Calculated properties

[optB88-vdW] Au₃Ag₄In₅ (space group Cm), -2.25% biaxial strain in the (010) plane: density of states within about 0.4 eV of the Fermi energy = 0.310 states/eV per atom, average in-plane stress (σxx + σyy)/2 (tensile > 0) = -2.709 GPa
[PBE] Ta3Nb4N7 (space group I4/mmm), -3% biaxial strain in the (001) plane: density of states within about 0.4 eV of the Fermi energy = 0.446 states/eV per atom, strain energy per atom = 45.29 meV per atom, average in-plane stress (σxx + σyy)/2 (tensile > 0) = -21.58 GPa